Calculated properties

r²SCAN run on OsSeTh in No. 216 finished: ρ = 11.88 g cm⁻³, energy of cohesion = 5.90 eV/atom, electronic density of states at the Fermi level N(EF) = 0.295 per eV per atom
r²SCAN run on YAgO2 in P63/mmc finished: ρ = 5.76 g cm⁻³, energy of cohesion = 5.64 eV/atom
GGA-PBE run on Cl4KMn in No. 148 finished: ρ = 2.27 g cm⁻³, E_hull (compound itself excluded from the hull) = 13 meV atom⁻¹, energy of cohesion = 3.11 eV/atom
r²SCAN+rVV10 run on Co2KO6Te in No. 182 finished: ρ = 4.43 g cm⁻³, energy of cohesion = 4.45 eV/atom